First-principles data

## Fe1 I3 (P6₃/mcm), constrained to the RuI₃ lattice
SCAN results
spin polarisation near the Fermi level: -6.86 %
largest spin moment on one atom: 3.669 μB